Calculated properties

Crystal & Case & Theory & Remark & Result \\
\hline
a shorted capacitor of polar (Pca21) HfO2 (111) between Rh(111) electrodes & 6 cation planes thick, fcc Rh strained to fit the film, abrupt single-domain model, polarization counted from cubic fluorite, at the interface that the polarization points toward & r2SCAN+rVV10 & not checked against measurements & areal number density of film O to electrode Rh contacts 6.7 per nm²; smallest interatomic separation between film-side O and electrode-side Rh 2.02 Å; average O(film)–Rh(electrode) contact distance 2.07 Å; areal number density of film Hf to electrode Rh contacts 31.2 per nm²; smallest interatomic separation between film-side Hf and electrode-side Rh 2.88 Å; average Hf(film)–Rh(electrode) contact distance 3.30 Å \\
metal–ferroelectric–metal stack (P4mm KNbO$_3$ (001) film, RhAl (001) electrodes with Rh termination, short-circuited) & 17 cation planes thick, ending in NbO2, CsCl-type RhAl strained to fit the film, abrupt single-domain model, at the interface that the polarization points away from & r2SCAN+rVV10 & not checked against measurements; the electrode is strained by up to 5.6% & areal number density of film O to electrode Rh contacts 12.7 per nm²; smallest interatomic separation between film-side O and electrode-side Rh 2.12 Å; average O(film)–Rh(electrode) contact distance 2.12 Å; areal number density of film Nb to electrode Rh contacts 25.4 per nm²; smallest interatomic separation between film-side Nb and electrode-side Rh 2.95 Å; average Nb(film)–Rh(electrode) contact distance 2.95 Å \\
short-circuited Rh(111)/Hf$_{0.5}$Zr$_{0.5}$O$_2$(111)/Rh(111) capacitor with the film in the ferroelectric Pca2_1 phase & 8 cation planes thick, ordered alloy, fcc Rh strained to fit the film, abrupt single-domain model, polarization counted from cubic fluorite, at the interface that the polarization points toward & r2SCAN+rVV10 & not checked against measurements & areal number density of film O to electrode Rh contacts 6.6 per nm²; smallest interatomic separation between film-side O and electrode-side Rh 2.02 Å; average O(film)–Rh(electrode) contact distance 2.06 Å; areal number density of film Zr to electrode Rh contacts 17.7 per nm²; smallest interatomic separation between film-side Zr and electrode-side Rh 2.87 Å; average Zr(film)–Rh(electrode) contact distance 3.35 Å \\